intermetallic ScHf₄Ti (Amm2), biaxially strained by -1.2% in the (100) plane; r2SCAN meta-GGA (remark: without LO-TO splitting); highest zone-center phonon frequency 237 cm⁻¹